MnPdPt2Ni2 (P2/m) was studied in DFT (r2SCAN), where its magnetic moment per atom equals 0.00 Bohr magnetons per atom.